Computed values

| Compound | Symmetry | Case | Functional | Remark | Work function [eV] |
|---|---|---|---|---|---|
| Ba$_4$SrAu(010) surface | P2$_1$/m | 16.7 Å film | BLYP+D3(BJ) | - | 0.43 |
| NbSiC$_2$(100) surface | Pmn2$_1$ | 4.8 Å film | DFT-r2SCAN | - | 4.34 |
| SrAuP(100) surface | I4$_1$md | 10.7 Å film | WC | - | 3.30 |
| La$_3$Pt$_2$NiSn$_3$(10$\bar{1}$0) surface | P$\bar{6}$2m | 6.6 Å film | HSEsol | - | 2.74 |
| W$_2$B$_3$(100) surface | Imm2 | 7.6 Å film | r²SCAN+SOC | - | 5.10 |
| Zr$_4$TiZn(110) surface | P4/mmm | 8.7 Å film | DFT-r2SCAN | - | 3.84 |
| HfIr$_8$(110) surface | I4/mmm | 11.6 Å film | DFT-HSE06 | - | 5.22 |
| Sc$_3$Ir$_2$Zn(101) surface | P4/mmm | 9.1 Å film | HSE12 | - | 3.42 |
| Sc$_2$PBi(11$\bar{2}$0) surface | R3m | 5.6 Å film | DFT (LDA) | - | 4.20 |
| CaMg$_5$Sn$_6$ | - | (010)-oriented slab, about 14 Å thick ({110} on the underlying tetragonal axes), with Li for the outermost Mg | HSE03 | doubtful | 3.67 |
| GaAlGe | F-43m | (110) surface, 6.6 Å film | DFT (LDA) | - | 4.48 |
| HfPt$_2$Cu(100) surface | I4/mmm | 7.9 Å film | r²SCAN+SOC | - | 4.68 |
| TiPt$_7$(100) surface | I4/mmm | 7.8 Å film | SG4 | - | 5.18 |
| Cs$_2$TaBr$_6$(110) surface | Fm$\bar{3}$m | 3.8 Å film | rev-vdW-DF2 | - | 3.73 |
| MoCuAl$_4$(101) surface | P4/mmm | 13.5 Å film | DFT-PBEsol | doubtful: the cells may differ in a second way, such as a distortion that only some of them made, so their differences needn't come from the stated change | 4.17 |
| LaIr | P63/mmc | (10-10) surface, 11.5 Å film | r²SCAN+SOC | - | 2.08 |
| Au$_5$Ag | - | (10$\bar{1}$0)-oriented slab, about 9 Å thick ({11-20} on the underlying hexagonal axes), with Cu for the outermost Au | DFT-PBEsol | - | 4.58 |
| AuCu3-type UAl$_3$(111) surface | - | 4.9 Å film | DFT-HSE06 | not the ground state | 3.65 |
| CaLa$_4$Te$_5$(100) surface | I4/mmm | 9.0 Å film | DFT-PBEsol | - | 2.90 |
| Y$_2$CuTe(010) surface | Cmcm | 11.2 Å film | DFT-HSE06 | - | 3.70 |
| PtSe2 | - | Cl substituting for Se in a sheet, 7.14% Cl | DFT-HSE06 | doubtful | 4.50 |
| PtSbSe | P213 | (001) surface, 12.7 Å film | DFT-PBEsol | - | 4.74 |
| Sc$_5$Ag$_4$Al(110) surface | P4/mmm | 9.6 Å film | DFT-PBEsol | - | 3.71 |
| ScHfTe$_4$ | P2/m | isolated sheet, 1 layer | vdW-DF-cx | - | 5.68 |
| SrYGa$_4$(100) surface | I$\bar{4}$m2 | 8.4 Å film | DFT-PBEsol | - | 3.71 |
| NpPd2Si2 | I4/mmm | (100) surface, 4.0 Å film | DFT (LDA) | not the ground state | 4.42 |
| Ru4Pt3 | I4/mmm | (110) surface, 7.6 Å film | DFT-r2SCAN | - | 5.25 |
| CaGa$_2$Sn(100) surface | Pnma | 10.7 Å film | DFT-PBEsol | - | 3.70 |
| ordered CoSn$_{0.5}$Ge$_{0.5}$(001) surface | P2$_1$/c | 10.7 Å film | DFT-PBEsol | - | 4.41 |
| Ti$_2$MoC$_3$(001) surface | Pnma | 9.1 Å film | DFT (LDA) | - | 4.46 |
| WPt$_3$(100) surface | Pmmn | 4.5 Å film | DFT-PBEsol | - | 5.44 |
| RuAl2 | Fddd | (010) surface, 8.0 Å film | DFT-PBEsol | doubtful | 4.81 |